Simulation summary

compound & space group & system & theory & remark & result \\
\hline
dissociation step CH3NCH(a) → CH3N(a) + CH(a) on the Si-terminated C49-TiSi2(021) slab (bulk cell with a < c < b) & - & - & RPBE//rev-vdW-DF2 & - & activation barrier relative to the adsorbed reactant 0.91 eV \\
gaseous TaF5(NCMe) & - & name: (acetonitrile)pentafluorotantalum & B2GP-PLYP-D3(BJ)//ωB97X-D3(BJ) & not checked against measurements; an electronic state is unsure & VIE 13.96 eV \\
a-SiO2 (4.1 OH/nm²) & - & reaction PhSH → SPh* + H* (by S-H scission, opening one of the surface's Si-O bonds; PhSH = benzenethiol), cell footprint 1.45 nm², gas pressure set to 10 Pa & transition-state theory on ωB97M-V//r2SCAN+rVV10 & r2SCAN+rVV10 missed its lab check on sticking probabilities; one patch of a glass that a learned potential made; the slab has a lower form; with estimated vibrations & log k (base 10, k in s⁻¹) for the surface reaction from the adsorbed state at 250 °C -4.3 \\
bare Ir(111) & - & C atom (in C6H18N3Sn; bonded to 3 H and N; one of 6 alike) of reacted Sn(NMe2)4 (split into C6H18N3Sn (on Ir) and C2H6N (on Ir)), coverage 0.98 per nm² & r2SCAN ΔSCF on r2SCAN+rVV10 geometries & not checked against measurements; other products may be lower & Fermi-referenced carbon 1s binding energy plus the adsorbate-free surface's work function, minus the 1s binding energy of carbon bonded to 3 H and N in gaseous Sn(NMe2)4 -0.12 eV; initial-state ΔBE of C 1s (reference: C bonded to 3 H and N in Sn(NMe2)4 vapor, work function of the adsorbate-free surface added) 2.09 eV; final-state (screening) part of the C 1s shift (relative to C bonded to 3 H and N in gaseous Sn(NMe2)4, after adding the adsorbate-free surface's work function) -2.21 eV \\
I in place of one Ni atom in the top plane of the ferromagnetic Ni(111) surface & - & I relaxes off the site & RPBE on rescaled rev-vdW-DF2 geometries & the same calculation in rev-vdW-DF2 missed its lab check on pure metals & substitution energy with I referenced to HI(g) − ½ H2(g) and Ni to ferromagnetic bulk Ni -0.64 eV; segregation energy relative to the equivalent site 4.0 Å below the surface (negative if this site is favored) -3.43 eV \\
amorphous In-Ga oxide (In:Ga = 1:5) & - & Ga atom (bonded to 4 O; 3.43 Å from the defect) at an O vacancy holding one H (charge +1; as H on metal; the missing O was bonded to 3 Ga; nearest metals Ga at 1.9 Å, Ga at 2.1 Å, Ga at 2.3 Å, In at 3.0 Å and Ga at 3.4 Å) & r²SCAN & such values missed their lab check; a learned potential made the glass & gallium-71 quadrupolar coupling C_Q 12.6 MHz; EFG tensor asymmetry 0.51 \\
bare Mo(110) & - & Cl atom (in Cl3Ti; bonded to Ti, and to Mo of the surface) of the adsorbed product of the step TiCl4 → TiCl3* + Cl*, coverage 0.89 per nm² & r2SCAN ΔSCF on r2SCAN+rVV10 geometries & not checked against measurements; the product may have lower forms & chemical shift of the chlorine 2p3/2 binding energy relative to chlorine bonded to titanium in TiCl4 vapour, corrected by adding the work function of the adsorbate-free surface -2.32 eV; Cl 2p3/2 binding-energy shift excluding final-state relaxation, relative to Cl bound to Ti in gaseous TiCl4 and aligned to the vacuum level by adding the adsorbate-free work function 0.11 eV; screening term in ΔEB(Cl 2p3/2) relative to Ti-bound Cl in TiCl4(g), with the adsorbate-free work function φ added to the Fermi-referenced EB -2.43 eV \\
Hf3Cu4Si4 & Immm, orthorhombic & relaxed using the r2SCAN functional, a the shortest axis and c the longest & r²SCAN & - & G/A (ballistic) across (001) 0.399 ×10¹⁵ S/m²; G/A (ballistic) across (100) 0.376 ×10¹⁵ S/m²; G/A (ballistic) across (010) 0.511 ×10¹⁵ S/m²; G/A (ballistic) across (110) 0.415 ×10¹⁵ S/m²; G/A (ballistic) across (101) 0.373 ×10¹⁵ S/m²; G/A (ballistic) across (011) 0.489 ×10¹⁵ S/m² \\